* ordered W0.25Mo0.75Se2 [P-6m2, hexagonal], uniaxial [1-100] strain of +1%, laterally clamped: HSE06@PBE theoretical band gap 1.17 eV
* TiV2NbO8 [Cmm2, orthorhombic], shear strain of +3% between the [001] and [100] directions: PBE mean NN distance 1.918 Å, distance from titanium to the closest atom in its first coordination shell 1.919 Å
* Ba2TiSnO6 [P4/mmm, tetragonal]: PBE (remark: doubtful) mh* (harmonic average over directions) 1.293 m₀
* GaAlO3 [Cm, monoclinic], ε_biax = +2% in the (100) plane: PBEsol d_max from Ga to its first coordination shell 2.078 Å, lattice strain perpendicular to the (100) planes -2.327 %
* trigonal Te [P3_121, trigonal]: PBE shear modulus (VRH average) 14.37 GPa, Hill-averaged Young's modulus 34.13 GPa, C11 26.08 GPa, C12 5.96 GPa, C13 15.41 GPa; vs observed: shear modulus = 16.7 GPa (polycrystal, 298 K), Young's modulus = 39 GPa, C11 = 34.4 GPa (trigonal, single crystal, 298 K), C12 = 9 GPa (single crystal, 293 K, ultrasonic), C13 = 24.9 GPa (trigonal, single crystal, 298 K)
* MoO2Se [P4/mmm]: PET-OMat-S (machine-learned potential) bulk modulus B 121 GPa
* ordered Cd0.75Hg0.25S0.5Se0.5 [Pmm2, orthorhombic]: PBEsol d_max from Hg to its first coordination shell 2.648 Å
* Co3PdSi4 [R3, rhombohedral], ε_biax = +2% in the (10-10) plane: PET-OMat-S (machine-learned potential) energy relative to the unstrained structure 8.946 meV atom⁻¹, average in-plane stress (σxx + σyy)/2 (tensile > 0) 6.022 GPa
* AgInSTe [P1, triclinic]: PBE volume per atom 29.8 Å3/atom
* KCdSb [P4/nmm], -1% biaxial strain in the (001) plane: B3LYP theoretical band gap 0.00 eV
* NaMn2InTe4 [I-42m, tetragonal], uniaxial [110] strain of +4.5%, laterally clamped: PBE (remark: doubtful) mh* (harmonic average over directions) 2.037 m₀
* rock salt SiC: GFN1-xTB (tight binding) shear modulus (VRH average) 203.2 GPa, Hill-averaged Young's modulus 475.1 GPa, C11 448.3 GPa, C12 135.0 GPa, C44 241.8 GPa, Voigt-Reuss-Hill Poisson ratio ν_VRH 0.169; vs observed: SiC (phase not stated): shear modulus = 181 GPa (ceramic, 99.99% pure), Young's modulus = 470 GPa (whisker); SiC (α, P63mc): Poisson's ratio = 0.142 (ceramic, 298 K, sintered)